r2SCAN+rVV10 gives PbTl2Rb2Br6 [C2/m, monoclinic] a mean Bader basin volume (Rb) of 28.8 Å³, a mean Bader basin volume (Tl) of 33.6 Å³, a mean Bader basin volume (Pb) of 25.5 Å³ and a mean Bader basin volume (Br) of 42.2 Å³.
r²SCAN gives Zn3HgS4 [Pmn21, orthorhombic] a mean Bader basin volume (Hg) of 24.0 Å³, a mean Bader basin volume (Zn) of 13.2 Å³ and a mean Bader basin volume (S) of 26.1 Å³.
r2SCAN+rVV10 gives Ac2SiCl2 [P-3m1] a mean Bader basin volume (Ac) of 27.1 Å³, a mean Bader basin volume (Si) of 42.0 Å³ and a mean Bader basin volume (Cl) of 30.0 Å³.
r²SCAN gives RuMg3Er2 [P4/mmm, tetragonal] a mean Bader basin volume (Er) of 18.8 Å³, a mean Bader basin volume (Mg) of 24.5 Å³ and a mean Bader basin volume (Ru) of 27.1 Å³.
r²SCAN predicts that Fe2Al [Cmcm] has a mean Bader basin volume (Fe) of 14.7 Å³ and a mean Bader basin volume (Al) of 7.9 Å³.
r2SCAN+rVV10 predicts that ThBa3S7 [Imm2, orthorhombic] has a mean Bader basin volume (Ba) of 26.4 Å³, a mean Bader basin volume (Th) of 20.0 Å³ and a mean Bader basin volume (S) of 29.8 Å³.
r²SCAN predicts that AlInHf2 [P4/mmm, tetragonal] has a mean Bader basin volume (Hf) of 18.1 Å³, a mean Bader basin volume (In) of 24.5 Å³ and a mean Bader basin volume (Al) of 19.3 Å³.
r²SCAN predicts that K3ZnF6 [P21/c] has a mean Bader basin volume (K) of 19.3 Å³, a mean Bader basin volume (Zn) of 7.3 Å³ and a mean Bader basin volume (F) of 16.2 Å³.
r2SCAN+rVV10 gives C18H26N4O10S2 [P-1, triclinic] a mean Bader basin volume (C) of 9.6 Å³, a mean Bader basin volume (H) of 4.3 Å³, a mean Bader basin volume (O) of 17.3 Å³, a mean Bader basin volume (N) of 13.3 Å³ and a mean Bader basin volume (S) of 3.6 Å³.
r²SCAN gives FeMnScB2 [I-4m2, tetragonal] a mean Bader basin volume (Sc) of 9.4 Å³, a mean Bader basin volume (Mn) of 10.7 Å³, a mean Bader basin volume (Fe) of 11.3 Å³ and a mean Bader basin volume (B) of 10.9 Å³.
r²SCAN gives YHF10B2 [P21/m, monoclinic] a mean Bader basin volume (Y) of 11.7 Å³, a mean Bader basin volume (B) of 1.0 Å³, a mean Bader basin volume (H) of 0.9 Å³ and a mean Bader basin volume (F) of 14.1 Å³.
r²SCAN predicts that LaPuCd2Sb2O2 [P4mm] has a mean Bader basin volume (La) of 20.8 Å³, a mean Bader basin volume (Pu) of 21.1 Å³, a mean Bader basin volume (Cd) of 20.9 Å³, a mean Bader basin volume (Sb) of 35.4 Å³ and a mean Bader basin volume (O) of 13.6 Å³.
r²SCAN predicts that Al2IrMgBa [P4/mmm, tetragonal] has a mean Bader basin volume (Ba) of 29.4 Å³, a mean Bader basin volume (Mg) of 8.8 Å³, a mean Bader basin volume (Ir) of 52.2 Å³ and a mean Bader basin volume (Al) of 14.2 Å³.
r²SCAN gives Sm3Sb5O12 [I-43m, cubic] a mean Bader basin volume (Sm) of 15.2 Å³, a mean Bader basin volume (Sb) of 22.2 Å³ and a mean Bader basin volume (O) of 14.2 Å³.
r²SCAN gives Sn2Sc6CN [P4/mmm, tetragonal] a mean Bader basin volume (Sc) of 11.7 Å³, a mean Bader basin volume (Sn) of 38.9 Å³, a mean Bader basin volume (C) of 17.4 Å³ and a mean Bader basin volume (N) of 15.0 Å³.
r2SCAN+rVV10 predicts that Zr2Te3 [P21/m, monoclinic] has a mean Bader basin volume (Zr) of 15.9 Å³ and a mean Bader basin volume (Te) of 37.1 Å³.